DFT results

Q: What does r²SCAN+U shifted to the HSE06 gap give for triclinic NiNb2Te2O10 (space group P-1)?
A: The direct absorption onset at α = 1 μm⁻¹ is 4.40 eV, the calculated absorption edge offset above E_g is 0.35 eV, the direct absorption onset at α = 10 μm⁻¹ is 4.53 eV, the direct-transition absorption coefficient α(589 nm) is 0.00 per μm and the photovoltaic efficiency limit of a 0.5 μm film from direct optical transitions is 0.0 %.